DFT results

Ca₅In₂Sb₆ (space group Pbam)
functional: r2SCAN+rVV10
calculated Kane energy parameter of the lowest vertical band-to-band transition: 0.02 eV

Ba₂La₃Ti₃NbO₁₅ (space group P3c1)
functional: Boltzmann equation in r2SCAN
fractional contribution of intermode tunnelling to κph at room temperature from the phonon Boltzmann equation in r2SCAN: 50.68 %
mean relative phonon linewidth at room temperature (r2SCAN): 4.8 %

Mg₄Sb₂O₉ (space group P3̄c1)
functional: HSE06
enthalpy of formation: -2.21 eV atom⁻¹

Th3OsTe2 (space group Pnma)
functional: HSE06
average volume per atom: 30.6 A^3/atom

LuPtSn (space group P6̄2m)
functional: r2SCAN
average volume per atom: 20.9 A^3/atom

ThOTe (space group P4/nmm)
functional: AMSET without the carriers' screening of phonons (r2SCAN's bands fitted to HSE06's, with spin-orbit coupling)
μp at 600 K from AMSET: 52 cm2/V·s
(S²σ)_max for hole doping (AMSET, T = 600 K): 5.2 μW/(cm K²)
Seebeck coefficient calculated with AMSET at 600 K and a hole concentration of 10¹⁹ cm⁻³: 187 uV/K
dimensionless figure of merit at 600 K, optimized over hole concentration, for an assumed phonon thermal conductivity: 0.23
hole drift mobility along the second-best axis at T = 600 K from AMSET: 68 cm2/V·s
inverse hole lifetime due to polar phonons in the impurity-free crystal at 600 K: 117.6 per ps

Nb2Se2S (space group P21/m)
functional: r2SCAN
enthalpy of formation: -1.09 eV atom⁻¹

CuGa₃As₂Te₂ (space group P4̄m2)
functional: r2SCAN+rVV10, harmonic
square root of the one-axis MSD of tellurium atoms at 298 K from vdW-corrected r²SCAN: 0.0955 Å

zircon-type ScAsO4 (space group I41/amd)
functional: r2SCAN
density: 4.41 g/cm3
E_compound − E_competing phases: -117 meV per atom
cohesive energy (E_coh): 5.51 eV atom⁻¹

PtGeSe (space group Pca2₁)
functional: r2SCAN+rVV10
density: 10.43 g/cm3
E_compound − E_competing phases: -199 meV per atom
cohesive energy (E_coh): 4.90 eV atom⁻¹
lab value: density = 10.57 g/cm³ (X-ray density)

ternary skutterudite Rh2Ge3Se3 (space group R-3)
functional: r2SCAN
K0: 110 GPa

Tb₃FeB₇ (space group Cmcm)
functional: r2SCAN
remark: 4f moments left out
largest local moment: 0.36 μ_B
magnetization: 0.05 T
magnitude of the spin polarisation of the Fermi-level density of states: 13 %
lowest energy among non-FM spin configurations, referenced to FM: 6 meV per magnetic atom

SmP3O9 (space group C2221)
functional: HSE06
remark: 4f levels left out
calculated bandgap energy: 7.57 eV

wolframite-type MnMoO4 (space group P2/c)
functional: Meep, on r2SCAN+U with the gap of HSE06
extinction ratio of the wire-grid polariser at a wavelength of 248 nm: 26.0 dB
transmission of the wire grid at 248 nm: 48 %

Ta₇W₅(120) surface (space group Cmmm)
functional: r2SCAN
surface energy: 3.13 J/m²

Al₂Sn₂O₇ (space group C2/c)
functional: HSE06
calculated bandgap energy: 4.03 eV

ScTaC (space group P3̄m1)
functional: r2SCAN
calculated bandgap energy: 0.00 eV

BaAgSeF (space group P4/nmm), temperature: 300, bands: hse06, carriers: electrons, doping: 19
functional: AMSET (r2SCAN's bands fitted to HSE06's, without spin-orbit coupling)
AMSET electron drift mobility at room temperature: 36 cm2/V·s
μe (AMSET, 300 K, second-best axis): 40 cm2/V·s
relative contribution of polar optical phonons to electron scattering in the pure crystal at room temperature: 100 %
Fröhlich scattering rate for electrons in the pristine material at room temperature: 142.5 per ps
electron mobility at n = 10¹⁹ cm⁻³ and 300 K (AMSET): 84 cm2/V·s
electrical conductivity σ calculated with AMSET for 10¹⁹ cm⁻³ electron doping at room temperature: 135 S/cm

ilmenite-type ZnSnO3 (space group R-3)
functional: r2SCANh
average volume per atom: 11.3 A^3/atom

Y₃Cu₃Sb₄ (space group I4̄3d)
functional: r2SCAN
optical permittivity ε_opt: 22.57
lowest zone-centre optical mode frequency: 77 cm⁻¹
frequency of the highest optical mode at the Γ point (LO–TO splitting included): 204 cm⁻¹
average frequency of the IR-active modes: 113 cm⁻¹

Sn₂Te₅ (space group C2/m)
functional: r2SCAN
K0: 27 GPa

Y₅Ir₂O₁₂ (space group C2/m)
functional: r2SCAN
K0: 164 GPa

LiTiO₂ (space group I4₁/amd)
functional: r2SCAN+DMFT at 600 K with no U on the anions, paramagnetic
energy of the lowest-lying plasmon mode within DMFT (polarisation-averaged or polarised along the best-conducting direction): 2.25 eV

Sc₃Co₂In₄(112̄0) surface (space group P6̄)
functional: r2SCAN
surface energy: 1.34 J/m²

SbSe₂ (space group C2/m), carriers: holes, level: amset, length: 16, thickness: 5, oxide: 1, gates: 2, supply: 0.7, off: -8, permittivity: 11.1
functional: a transistor's simulation (drift-diffusion, with an input set by hand)
remark: with a chosen input
pFET on-current Ion: 1053 μA/μm
SS of the p-type device: 68 mV per decade
drain-induced barrier lowering (DIBL) of the p-channel transistor: 46 mV/V

Y₂AgTe (space group R3̄m)
functional: HSE06
calculated bandgap energy: 0.00 eV

CuCdAlTe3 (space group C2221)
functional: DD-r2SCANH with spin-orbit coupling
calculated bandgap energy: 1.82 eV

Y₃AlO (space group Pm3̄m)
functional: r2SCAN
density: 4.89 g/cm3
E_compound − E_competing phases: 13 meV per atom
electronic density of states at the Fermi level N(EF): 0.57 per eV per atom

RbO₃ (space group P2₁/c)
functional: r2SCAN, with HSE06's ε∞
low-frequency dielectric constant: 5.3

stannite Cu₂BeSnS₄(112) surface
functional: r2SCAN+rVV10
remark: may be polar
surface energy: 0.66 J/m²

KNa₂ (space group P3̄m1)
functional: r2SCAN
enthalpy of formation: 0.03 eV atom⁻¹
lab value: KNa2 (C14 (MgZn2 type), P63/mmc): formation enthalpy = -1.82 kJ/mol, or -0.00629 eV/atom

brownmillerite-type Ca₂MnGaO₅ (space group Pnma)
functional: Meep, on r2SCAN
extinction ratio of the wire-grid polariser at a wavelength of 248 nm: 12.4 dB
transmission of the wire grid at 248 nm: 61 %